Calculated properties

Task: estimate the GGA-PBE result for rhombohedral Zn7S4Se3 [R3m] (ordered R3m structure with 29% unlike-atom pairs) (remark: doubtful: it includes the strain energy of another functional's geometry).
Answer: configurational energy relative to the ordered R3m structure containing 14% unlike pairs -0.499 meV/atom

Task: estimate the GFN1-xTB (tight binding) result for rhombohedral Ga4Al3As7 [R3m] (ordered R3m structure with 43% unlike-atom pairs).
Answer: configurational energy relative to the ordered R3m structure containing 14% unlike pairs -14.29 meV/atom